Nb2CSb MAX phase in P63/mmc was studied in HSE06 hybrid DFT, where its elastic modulus C<sub>33</sub> equals 303.4 GPa, its elastic modulus C<sub>44</sub> equals 128.3 GPa, its isotropic Poisson ratio (VRH) equals 0.288, its v<sub>L</sub> (polycrystal) equals 6.106 km s⁻¹, its aggregate shear-wave velocity V<sub>S</sub> equals 3.332 km s⁻¹ and its Debye temperature from elastic constants equals 442.2 K.

K<sub>2</sub>Ca<sub>2</sub>AsP in P-4m2, no. 115 was studied in DFT (PBEsol) (remark: doubtful), where its m<sub>h</sub>* (harmonic average over directions) equals 1.268 m_0.